Crystal & Case & Theory & Remark & Result \\
\hline
O(2×1)/W(110) with threefold-hollow adsorption at θ_O = 0.5 & N atom (in C2H6N; bonded to 2 C, and to 2 W of the surface) of the adsorbed product of the step SiMe3(NMe2) → SiMe3* + NMe2*, surface concentration Γ = 0.88 nm⁻² & PBEsol ΔSCF on r²SCAN+rVV10 geometries & not checked against measurements; the product may have lower forms & core-level N 1s binding-energy shift (relative to N bonded to 2 C and Si in gaseous SiMe3(NMe2), after adding the adsorbate-free surface's work function) -0.05 eV \\
hydroxylated m-HfO2(-111) with terminal and bridging OH coverages of 2.3 and 2.3 nm⁻² & N atom (bonded to 2 C and Zr, and to Hf of the surface) of intact adsorbed ZrCp(NMe2)3, surface concentration Γ = 0.76 nm⁻² & PBEsol ΔSCF on r²SCAN+rVV10 geometries & not checked against measurements & shift in N 1s binding energy from N bonded to 2 C and Zr in gas-phase ZrCp(NMe2)3 (mean over 3 atoms) 0.23 eV \\
α-cristobalite SiO2 (101) with silanol number α_OH = 4.9 nm⁻² (single silanols) & N atom (in a molecule with no bond to the surface; bonded to 2 C and Hf; accepting an H bond from O; one of 4 alike) of intact adsorbed Hf(NEt2)4, surface concentration Γ = 0.61 nm⁻² & HSE06 ΔSCF on r²SCAN+rVV10 geometries & not checked against measurements; at best metastable, as a reacted form is lower & N 1s binding energy shift with respect to N bonded to 2 C and Hf in gas-phase tetrakis(diethylamido)hafnium 0.26 eV \\
amorphous InGaZnO4 with 6.9 OH groups/nm² & N atom (in C12H33N4Zr; bonded to H, 2 C and Zr) of reacted Zr(NEtMe)4 (turned into C12H33N4Zr (with H from the slab, on Ga and O)), surface concentration Γ = 0.43 nm⁻² & r²SCAN ΔSCF on r²SCAN+rVV10 geometries & not checked against measurements; one small patch, and a learned potential made the glass; the surface is metastable, as it has a lower form; other products may be lower & N 1s core-electron binding energy shift ΔCEBE relative to N with 2 C and Zr as bonded neighbours in Zr(NEtMe)4 vapour 1.68 eV; initial-state part of the N 1s shift (relative to N bonded to 2 C and Zr in gaseous Zr(NEtMe)4) 1.81 eV; final-state (screening) part of the N 1s shift (relative to N bonded to 2 C and Zr in gaseous Zr(NEtMe)4) -0.13 eV \\
GaN(10-10), with one OH on each top Ga and one H on each top N & N atom (in C8H25HfN4; bonded to H, 2 C and Hf) of reacted Hf(NMe2)4 (split into C6H18HfN3 (on O) and C2H7N (with H from the slab, with no bond to the surface)), coverage 1.01 per nm² & PBEsol ΔSCF on r²SCAN+rVV10 geometries & not checked against measurements; other products may be lower & N 1s binding energy minus that of N bonded to 2 C and one Hf in Hf(NMe2)4 gas 1.32 eV \\
w-AlN & substitutional Zr on the Al site adjacent to substitutional Ca on the Al site, charge 0, atom: N with 2 Al at 1.85 Å, 1 Zr at 2.00 Å and 1 Ca at 2.23 Å, 2.0 Å from the defect & r²SCAN ΔSCF & such values missed their lab check & change in nitrogen 1s binding energy from its perfect-crystal value -0.53 eV; N 1s BE shift due to initial-state effects, relative to the perfect lattice -0.21 eV; ΔE_B(N 1s) due to final-state effects (vs. the pristine host) -0.32 eV \\
bare α-Al2O3(0001) & N atom (bonded to C and Ta) of intact adsorbed Ta(NtBu)(NEt2)3, coverage 0.73 per nm² & HSE06 ΔSCF on r²SCAN+rVV10 geometries & not checked against measurements; partly dissociated, with a bond stretched by over 18% & core-level N 1s binding-energy shift (relative to N bonded to C and Ta in gaseous Ta(NtBu)(NEt2)3) 0.71 eV \\
Si3N4/Si(111) & N atom (bonded to 1 H at 1.02 Å and 2 Si at 1.71 to 1.76 Å; 2.9 Å from the defect's centre; 5.6 Å into the amorphous Si3N4 from the other interface) at an N vacancy (charge +1; 3.6 Å into the amorphous Si3N4 from the interface) in a stack & PBEsol ΔSCF on HSE06 geometries & atoms' shifts narrowly missed their lab check; one small model of the interface; atoms move off their sites & N 1s chemical shift relative to the same atom in the absence of the defect 0.97 eV; N 1s core-level shift in the initial-state approximation, with respect to the same atom in the absence of the defect 0.97 eV; ΔE_B^final(N 1s), screening term only, vs. the same atom without the defect 0.00 eV \\